DFT results

AuCuSn2 [P-3m1]
functional: PET-MAD-S 1.6 (machine-learned potential)
remark: without LO-TO splitting
highest phonon wavenumber at q = 0 (without LO–TO splitting): 204 1/cm

Ta5WC6 [Cmmm]
functional: PET-OMAD-S (machine-learned potential)
remark: without LO-TO splitting
highest phonon wavenumber at q = 0 (without LO–TO splitting): 663 1/cm

ordered Ga0.4Al0.6As0.6Sb0.4 [Cm]
functional: DFT-PBE
remark: without LO-TO splitting
highest phonon wavenumber at q = 0 (without LO–TO splitting): 340 1/cm

AgAlSSe [Cc]
functional: DFT-PBE
remark: without LO-TO splitting
highest phonon wavenumber at q = 0 (without LO–TO splitting): 411 1/cm

RuNiSi2 [P21]
functional: DFT-PBE
remark: without LO-TO splitting
highest phonon wavenumber at q = 0 (without LO–TO splitting): 425 1/cm

ordered In0.5Ga0.25Al0.25Sb [R3m]
functional: DFT-PBE
remark: without LO-TO splitting
highest phonon wavenumber at q = 0 (without LO–TO splitting): 301 1/cm

Cd2HgS2Se [P3m1]
functional: PET-OMat-S (machine-learned potential)
remark: without LO-TO splitting
highest phonon wavenumber at q = 0 (without LO–TO splitting): 269 1/cm

ordered Cd0.6Zn0.4S0.4Se0.6 [Cm]
functional: Stillinger-Weber (force field)
remark: without LO-TO splitting
highest phonon wavenumber at q = 0 (without LO–TO splitting): 425 1/cm

HgTiN2 [P3m1]
functional: AM05
remark: without LO-TO splitting
highest phonon wavenumber at q = 0 (without LO–TO splitting): 824 1/cm

LiAgSe [P21]
functional: DFT-PBEsol
remark: without LO-TO splitting
highest phonon wavenumber at q = 0 (without LO–TO splitting): 347 1/cm

Pt2Ni2GeSi [P3m1]
functional: SevenNet-l3i5 (machine-learned potential)
remark: without LO-TO splitting
highest phonon wavenumber at q = 0 (without LO–TO splitting): 354 1/cm

NbWCr2N2 [P4/nmm]
functional: MACE-MPA-0 (machine-learned potential)
remark: without LO-TO splitting
highest phonon wavenumber at q = 0 (without LO–TO splitting): 560 1/cm

ordered W0.25Mo0.75N [P-6m2]
functional: PET-OMat-S (machine-learned potential)
remark: without LO-TO splitting
highest phonon wavenumber at q = 0 (without LO–TO splitting): 611 1/cm

MnFeNi [I4mm]
functional: PET-OMat-S (machine-learned potential)
remark: not the ground state; without LO-TO splitting
highest phonon wavenumber at q = 0 (without LO–TO splitting): 241 1/cm

ordered In0.5Ga0.5Se [P63mc]
functional: PET-OMat-S+D3(BJ) (machine-learned potential)
remark: without LO-TO splitting
highest phonon wavenumber at q = 0 (without LO–TO splitting): 261 1/cm

ordered Hf0.5Zr0.5N [P4/mmm]
functional: PET-OMAD-S (machine-learned potential)
remark: without LO-TO splitting
highest phonon wavenumber at q = 0 (without LO–TO splitting): 525 1/cm

ordered Cd0.5Hg0.5S0.5Te0.5 [R3m]
functional: DFT-PBEsol
remark: without LO-TO splitting
highest phonon wavenumber at q = 0 (without LO–TO splitting): 259 1/cm

CdZnCl4 [C2/m]
functional: MACE-MPA-0+D3(BJ) (machine-learned potential)
remark: without LO-TO splitting
highest phonon wavenumber at q = 0 (without LO–TO splitting): 244 1/cm

Sc3In2AlN6 [C2/m]
functional: PET-MAD-S 1.6 (machine-learned potential)
remark: without LO-TO splitting
highest phonon wavenumber at q = 0 (without LO–TO splitting): 680 1/cm

ordered Cd0.2Zn0.8Se0.6Te0.4 [R3m]
functional: PET-OMAD-S+D3(BJ) (machine-learned potential)
remark: without LO-TO splitting
highest phonon wavenumber at q = 0 (without LO–TO splitting): 241 1/cm

TiTaC [Imma]
functional: PET-OMAD-S (machine-learned potential)
remark: without LO-TO splitting
highest phonon wavenumber at q = 0 (without LO–TO splitting): 740 1/cm

ordered CuCl0.5Br0.5 [Pmc21]
functional: DFT-PBEsol
remark: without LO-TO splitting
highest phonon wavenumber at q = 0 (without LO–TO splitting): 250 1/cm

Y2CoAgBi2 [R3m]
functional: PET-OMat-S (machine-learned potential)
remark: without LO-TO splitting
highest phonon wavenumber at q = 0 (without LO–TO splitting): 179 1/cm

SnSi2Ge3 [Imm2]
functional: DFT-PBEsol
remark: without LO-TO splitting
highest phonon wavenumber at q = 0 (without LO–TO splitting): 400 1/cm

GeBiSbTe4 [R3m]
functional: DFT (LDA)
remark: without LO-TO splitting
highest phonon wavenumber at q = 0 (without LO–TO splitting): 173 1/cm

ScAlO3 [R3c]
functional: DFT-PBEsol
remark: without LO-TO splitting
highest phonon wavenumber at q = 0 (without LO–TO splitting): 703 1/cm

HfSiC2 [P63mc]
functional: DFT-PBEsol
remark: without LO-TO splitting
highest phonon wavenumber at q = 0 (without LO–TO splitting): 838 1/cm

Mn2NiZn [P4/mmm]
functional: DFT-PBEsol
remark: without LO-TO splitting
highest phonon wavenumber at q = 0 (without LO–TO splitting): 251 1/cm

InGaSb2 [Cm]
functional: PET-OMat-S (machine-learned potential)
remark: without LO-TO splitting
highest phonon wavenumber at q = 0 (without LO–TO splitting): 129 1/cm

Zn3SeTe2 [P3m1]
functional: Stillinger-Weber (force field)
remark: without LO-TO splitting
highest phonon wavenumber at q = 0 (without LO–TO splitting): 310 1/cm

FeW3 [Fm-3m]
functional: MACE-MPA-0 (machine-learned potential)
remark: without LO-TO splitting
highest phonon wavenumber at q = 0 (without LO–TO splitting): 216 1/cm

Zr4CuHg [P4/mmm]
functional: SevenNet-l3i5 (machine-learned potential)
remark: without LO-TO splitting
highest phonon wavenumber at q = 0 (without LO–TO splitting): 170 1/cm